Task: estimate the DFT-PBEsol result for a-Co₂₀Si₈₀ (melt-quench amorphous model, starting magnetic order ferromagnetic) (remark: not fully relaxed; a learned potential made the glass).
Answer: representative Co-to-nearest-Co distance 2.65 Å, representative nearest-Si distance for Co atoms 2.23 Å and representative Si-to-nearest-Si distance 2.38 Å